Computed values

## Sr2Bi2O2S3 (space group C2/m), (010) slab, 4.0 Å thick layer
r2SCAN results
surface energy: 0.46 J/m2

## Ga3AlP3Sb (space group R3m), (11-20) slab, 4.0 Å thick layer
PBEsol results
surface energy: 0.58 J/m2

## Pt2NiCu3 (space group C2/m), (100) slab, 15.6 Å thick layer
HSE06 results
remark: doubtful: it includes the strain energy of another functional's geometry
surface energy: 1.88 J/m2

## Y3PdCu2 (space group P4/mmm), (110) slab, 7.3 Å thick layer
PBEsol results
surface energy: 1.20 J/m2

## RhNiZn2 (space group Fm-3m), (110) slab, 8.2 Å thick layer
HSE06 results
remark: doubtful: it includes the strain energy of another functional's geometry
surface energy: 1.66 J/m2

## Zr2PtSi2Ge (space group Pmn21), (100) slab, 8.1 Å thick layer
HSE06 results
remark: doubtful: it includes the strain energy of another functional's geometry
surface energy: 1.64 J/m2

## Pd3CuZn (space group Cmcm), (010) slab, 8.3 Å thick layer
PBEsol results
surface energy: 1.88 J/m2

## Li4SeO5 (space group C2/c), (001) slab, 3.9 Å thick layer
HSE06 results
surface energy: 0.67 J/m2

## ZrRuFeSn (space group F-43m), (110) surface, 8.9 Å film
PBEsol results
surface energy: 2.04 J/m2

## RuPt3 (space group P4/mmm), (110) slab, 9.7 Å thick layer
r²SCAN+SOC results
surface energy: 2.37 J/m2

## Nb5Cr (space group Cmmm), (010) slab, 6.7 Å thick layer
r²SCAN+rVV10 results
remark: doubtful: it includes the strain energy of another functional's geometry
surface energy: 2.47 J/m2

## VCoSi (space group R-3m), (11-20) slab, 3.7 Å thick layer
r2SCAN results
remark: doubtful: the cells may be in different spin or electronic states, so their differences needn't come from the stated change
surface energy: 2.18 J/m2

## RbKNaSb (space group F-43m), (110) surface, 8.6 Å film
HISS results
remark: doubtful: it includes the strain energy of another functional's geometry
surface energy: 0.26 J/m2

## LaPdAg2In4 (space group R-3m), (10-10) slab, 6.7 Å thick layer
r²SCAN+SOC results
remark: doubtful: it includes the strain energy of another functional's geometry
surface energy: 0.87 J/m2

## HfZrN2 (space group C2/m), (010) slab, 7.9 Å thick layer
r2SCAN results
surface energy: 2.66 J/m2

## FrRbO4 (space group C2/m), (010) slab, 4.3 Å thick layer
HSE06 results
remark: doubtful: it includes the strain energy of another functional's geometry
surface energy: 0.15 J/m2